{"compound": "Ba2BiTaO6", "space_group": "No. 123", "system": "pressurized to 12 GPa", "method": "GGA-PBE", "ΔV/V [%]": -8.438}
{"compound": "Mn2FeTe3", "space_group": "No. 167", "system": "pressurized to 4 GPa", "method": "GGA-PBEsol", "ΔV/V [%]": -9.011}
{"compound": "LiCa2LaTi4O12", "space_group": "No. 139", "system": "pressurized to 4 GPa", "method": "DFT-LDA", "ΔV/V [%]": -1.869}
{"compound": "Cs2NaLaCl6", "space_group": "No. 123", "system": "pressurized to 2 GPa", "method": "r²SCAN", "ΔV/V [%]": -7.730}
{"compound": "rutile PdO2", "system": "pressurized to 8 GPa", "method": "GGA-PBE", "ΔV/V [%]": -3.929}
{"compound": "TaVO5", "space_group": "I4mm", "system": "at 16 GPa", "method": "GGA-PBEsol", "ΔV/V [%]": -10.58}
{"compound": "CaSnCl4", "space_group": "No. 129", "system": "pressurized to 1 GPa", "method": "rev-vdW-DF2", "ΔV/V [%]": -4.184}
{"compound": "Si3C2Sn", "space_group": "I-4m2", "system": "at 20 GPa", "method": "GGA-PBE", "ΔV/V [%]": -14.58}
{"compound": "K2CdHgCl6", "space_group": "No. 123", "system": "pressurized to 4.5 GPa", "method": "GGA-PBEsol", "ΔV/V [%]": -9.536}
{"compound": "Te2SeO9", "space_group": "No. 164", "system": "pressurized to 4 GPa", "method": "GGA-PBE", "ΔV/V [%]": -3.047}
{"compound": "Ti4Co7Ge3Si3", "space_group": "No. 160", "system": "pressurized to 4 GPa", "method": "r²SCAN", "ΔV/V [%]": -1.927}
{"compound": "K3Cl2I", "space_group": "No. 187", "system": "pressurized to 8 GPa", "method": "DFT-LDA", "ΔV/V [%]": -20.45}
{"compound": "Mg2PbSbBr3", "space_group": "No. 123", "system": "pressurized to 0.5 GPa", "method": "DFT-LDA", "ΔV/V [%]": -1.204}
{"compound": "wurtzite CdTe", "space_group": "P63mc", "system": "at 1.5 GPa", "method": "GGA-PBEsol", "ΔV/V [%]": -3.303}
{"compound": "hexagonal ReB2", "space_group": "No. 194", "system": "pressurized to 3 GPa", "method": "r²SCAN", "ΔV/V [%]": -0.836}
{"compound": "Zr3Nb2C5", "space_group": "I4/mmm", "system": "at 20 GPa", "method": "GGA-PBE", "ΔV/V [%]": -6.695}
{"compound": "Ni4Ag5Sn3", "space_group": "No. 156", "system": "pressurized to 4.5 GPa", "method": "GGA-PBEsol", "ΔV/V [%]": -3.159}
{"compound": "AgInTe2", "space_group": "No. 115", "system": "pressurized to 0.5 GPa", "method": "GGA-PBE", "ΔV/V [%]": -1.274}
{"compound": "α-Ta2C", "space_group": "P-3m1", "system": "at 5 GPa", "method": "GGA-PBE", "ΔV/V [%]": -1.838}
{"compound": "D022 VNi3", "space_group": "I4/mmm", "system": "at 1.5 GPa", "method": "GGA-PBEsol", "ΔV/V [%]": -0.612}
{"compound": "Sb2Te3", "space_group": "No. 166", "system": "pressurized to 6 GPa", "method": "PBE+D3(BJ)", "ΔV/V [%]": -9.904}
{"compound": "La2ScAlO6", "space_group": "P4/mmm", "system": "at 3 GPa", "method": "GGA-PBEsol", "ΔV/V [%]": -1.544}
{"compound": "Ag2PbGeO4", "space_group": "No. 164", "system": "pressurized to 2 GPa", "method": "DFT-LDA", "ΔV/V [%]": -2.084}
{"compound": "Ta3NbS10", "space_group": "P4mm", "system": "at 4 GPa", "method": "GGA-PBE", "ΔV/V [%]": -7.924}